DFT results

r2SCAN run on Ta3TiVC5 in I4mm, #107, neutral carbon-site vacancy (next to 5 Ta and 1 Ti), 50-atom simulation cell finished: N(E) within ~0.4 eV of E_F = 0.377 states/eV per atom
HSE06 run on BaIn4Ge2(001) surface in P42/mnm, #136, d_slab = 4.5 Å (remark: doubtful) finished: theoretical band-gap energy = 0.2 eV
LDA run on Li2O in Fm-3m, Mo substituting for Li, 1 in 32 (remark: doubtful) finished: theoretical largest gap near E_F = 2.401 eV; vs measured: undoped Li2O (Fm-3m): band gap 8.0 eV (single crystal)
r2SCAN run on SrAgCrSe3 in P21/m, Pt substituting for Ag, 1 in 4 finished: unit-cell edge length a = 7.778 Å, cell parameter along the b axis = 3.940 Å, cell length c = 9.241 Å, mean dopant–neighbour distance over the 8 closest atoms = 2.738 Å, volumetric strain based on volume per atom = -0.449 %
r2SCAN run on CdHg4Zn3Te8 in Cmm2, #35, neutral zinc antisite on the mercury site (site 1 of 3), 32-atom cell, chemical potentials of the pure elements finished: defect formation enthalpy ΔH_f = -0.7 eV
HSE06+D3(BJ) run on HfPtSe2Te2 in Cm, #8, two-dimensional structure, 3L (remark: doubtful) finished: IP = 5.2 eV
LDA run on InGa3Se4, neutral Se vacancy (site 2 of 4) in a sheet, 32-atom cell finished: IP = 5.6 eV
LDA run on SrSeO3 in Pnma, (100) surface, 6.2 Å film finished: CBM depth below vacuum = 1.4 eV
r²SCAN+rVV10 run on VW2 in I4/mmm, #139, substitutional tin on the vanadium site, 1 out of 9 finished: energy of substitution = 2.3 eV
HSE06 run on In2PAs(100) surface in Pmn21, #31, d_slab = 10.6 Å finished: theoretical minimum direct energy gap = 1.530 eV
HSE06 run on Heusler TiPd2Sn in Fm-3m, (110) surface, 9.0 Å film finished: electron work function = 4.4 eV
SCAN+rVV10 run on spinel manganese ferrite, substitutional ruthenium on the iron site, 1 out of 8 (remark: doubtful) finished: N(E) within ~0.4 eV of E_F = 0.400 states/eV per atom, near-E_F spin polarization = -37.26 %, net spin magnetisation per cell = 51.62 μ_B, maximum site-projected spin moment = 4.465 μ_B